According to DFT (r2SCAN), a Mg3RhCu2(10-10) slab (space group P-3m1, no. 164) (11.4-Å-thick slab) has a workfunction of 3.7 eV. According to PET-MAD-S 1.6 (machine-learned potential), an Au dopant on a Pd site (AuPd) (12-fold site) in Pd5InGe (space group P4/mmm, no. 123) (1 out of 20) has a substitution energy E_sub of 0.4 eV. At the hybrid DFT (HSE06) level, Zn2V3O8 (space group C2/m, no. 12) shows a computed largest eigenvalue gap in the neighborhood of the Fermi level of 1.764 eV, a computed electronic gap between occupied and empty levels of 1.764 eV and a largest single-site spin moment (m_max) of 0.858 μ_B. According to DFT (r2SCAN), a ZrS2(100) slab (space group P2_1/m, no. 11) (19.2-Å-thick slab) has a computed bandgap energy of 1.5 eV. In experiments on bulk ZrS2 (P-3m1), the band gap is 1.82 eV.